First-principles data

According to MACE-MPA-0+D3(BJ) (machine-learned potential), H$_{2}$HgNCl (Pmma, #51) (+0.5% uniaxial strain along [010]) has a volume of 16 Å^3/atom.
According to DFT-r2SCAN, RuCoPbO$_{6}$ (P312, #149) (remark: without LO-TO splitting) has a maximum zone-center phonon frequency (no LO-TO splitting) of 634 cm⁻¹.
According to HSE12, MnV$_{2}$S$_{4}$ (P-1, #2) (on the lattice of MnCr2S4) has a maximum atom-resolved spin moment of 4.296 μB.
According to DFT-HSE06, Ti6Nb3NiPd2 (Cmmm) (+2.25% shear strain between [100] and [001]) has an electronic density of states near the Fermi level (within about 0.4 eV) of 0.744 states/eV per atom, a total energy per atom referenced to zero strain of 1.683 meV atom⁻¹ and a shear stress τ of 1.477 GPa.
According to vdW-DF, AuBi (Cmcm, #63) has a lowest ω$_{opt}$(Γ) (< 0 if imaginary) of 38.76 cm⁻¹.
According to PET-OMat-S+D3(BJ) (machine-learned potential), ScCuSSe (P3m1, #156) has a bulk modulus K of 88 GPa.
According to rVV10, IBrCl$_{2}$ (Cm, #8) has a unit cell dimension a of 8.768 Å, a unit-cell edge length b of 7.018 Å, a c lattice constant of 6.555 Å, a density ρ of 3.423 g cm⁻³, a nearest-neighbor distance averaged over all atoms of 2.450 Å and a mean I NN distance of 2.463 Å.
At the optB88-vdW level, HgSnN$_{2}$ (I-42d, #122) shows an isotropic shear modulus μ (Hill approximation) of 40.39 GPa, a Young's modulus E in the Hill approximation of 107.3 GPa, a C$_{11}$ of 136.3 GPa, a C$_{12}$ of 90.48 GPa, a C$_{13}$ of 88.80 GPa and a C$_{33}$ of 130.2 GPa.
According to CHGNet 0.3.0 (machine-learned potential), Pt$_{3}$Al (Pm-3m, #221) (+0.8% biaxial strain in the (110) plane) has a volume of 15 Å^3/atom.
At the PET-OMAD-S+D3(BJ) (machine-learned potential) level, TeS2 (P-3m1) (remark: doubtful: it relaxed to a cell whose proportions differ from the given one's by over 8%) shows a volume of 22 Å^3/atom.
At the DFT-HSE06 level, Ca$_{2}$Co$_{3}$Au (R-3m, #166) (+1% biaxial strain in the (10-10) plane) shows a computed E$_{gap}$ of 0.0 eV.
According to HSE06@PBE, CaMg2Sb2 (P-3m1) has a computed direct gap E$_{g}$,dir of 1.978 eV.